| Compound | Functional | Remark | Result |
|---|---|---|---|
| Lu substituting for W in free-standing monolayer 2H-WS2 | r²SCAN+rVV10 | a lower bound, as the guest's own compounds aren't counted; not checked against measurements | E^f[D^0] at the W-rich limit, with hcp Lu as the Lu reservoir 0.38 eV; E^f[D^0] at the S-rich limit, with hcp Lu as the Lu reservoir -2.17 eV |
| an adatom of Ti on free-standing monolayer WSe2 (2H) under 4% biaxial tension | rev-vdW-DF2 | depends on the cell's size; the same atoms are lower as another defect; not checked against measurements | neutral defect formation energy (hcp titanium reference) 3.29 eV |
| Ru on Mo's site beside an adatom of H in free-standing monolayer 2H-MoS2 | HSE06 hybrid DFT | a hybrid suits the metal reservoir poorly; not checked against measurements | formation energy when neutral (from hcp Ru, H2 gas and bcc Mo) 3.06 eV |
| substitutional Co on the Mo site next to Se vacancy in freestanding 2H-MoSe2 monolayer | r²SCAN+rVV10 | a lower bound, as the guest's own compounds aren't counted; not checked against measurements | E^f[D^0] at the Mo-rich limit, with hcp Co as the Co reservoir 3.71 eV; E^f[D^0] at the Se-rich limit, with hcp Co as the Co reservoir 2.69 eV |